Computed values

[r2SCAN+rVV10] Zr(NEtMe)4 adsorbed on bare β-Si3N4(0001), molecular adsorbate, areal density 0.67 nm⁻² (remark: partly dissociated, with a bond stretched by over 18%; the surface is metastable, as it has a lower form): deformation energy of the surface = 3.19 eV, deformation energy of the adsorbate = 5.51 eV, interaction energy of the deformed adsorbate and surface = -17.01 eV, nonlocal dispersion term of the adsorption energy = -1.34 eV
[r2SCAN+rVV10] RuCp2 adsorbed on bare amorphous Al2O3, molecular adsorbate, areal density 0.90 nm⁻² (remark: one small patch, and a learned potential made the glass; a bond of the surface opens): deformation energy of the surface = 1.75 eV, deformation energy of the adsorbate = 0.32 eV, interaction energy of the deformed adsorbate and surface = -3.24 eV, nonlocal dispersion term of the adsorption energy = -0.55 eV
[r2SCAN+rVV10] CF₂ adsorbed on GaN(101̄0), with one F on each top Ga and one H on each top N, molecular adsorbate, areal density 1.01 nm⁻² (remark: at best metastable, as a reacted form is lower in r2SCAN+rVV10; a bond of the surface opens): deformation energy of the surface = 2.71 eV, deformation energy of the adsorbate = 0.20 eV, interaction energy of the deformed adsorbate and surface = -4.03 eV, nonlocal dispersion term of the adsorption energy = -0.25 eV, zero-point energy change on adsorption = 0.12 eV, highest harmonic wavenumber of the adsorbate = 1194 cm-1
[r2SCAN+rVV10] Ru(acac)3 adsorbed on amorphous HfO2 with 6.7 OH per nm², molecular adsorbate, areal density 0.42 nm⁻² (remark: partly dissociated, with a bond stretched by over 18%; one small patch, and a learned potential made the glass): deformation energy of the surface = 1.03 eV, deformation energy of the adsorbate = 2.24 eV, interaction energy of the deformed adsorbate and surface = -4.99 eV, nonlocal dispersion term of the adsorption energy = -1.29 eV
[r2SCAN+rVV10] iPrOH adsorbed on fluorinated wurtzite ZnO(10-10), with 11.9 F per nm², molecular adsorbate, areal density 0.75 nm⁻² (remark: the surface is metastable, as it has a lower form; a bond of the surface opens): deformation energy of the surface = 0.87 eV, deformation energy of the adsorbate = 0.05 eV, interaction energy of the deformed adsorbate and surface = -2.15 eV, nonlocal dispersion term of the adsorption energy = -0.22 eV